DFT results

Σ11(113) GB in Co with interstitial B at site 1
functional: r²SCAN (VASP, cutoff ev: 450, mesh ang: 32)
segregation energy normalised per defect: -1.62 eV
GB energy: -1.98 J/m2

oxygen on Fe(110)
functional: the mean of r²SCAN and BEEF-vdW
O adsorption energy at 1/4 ML coverage: -3.41 eV
differential O chemisorption energy (1/4 → 1/2 ML): -2.25 eV
E_ads(O) from 1/2 to 1 ML: -1.33 eV
work function shift at 1/4 ML coverage: 0.50 eV
frequency of the oxygen vibration normal to the surface at 1/4 ML coverage: 477 1/cm
energy to exchange the top two layers with adsorbed oxygen: 0.00 eV atom⁻¹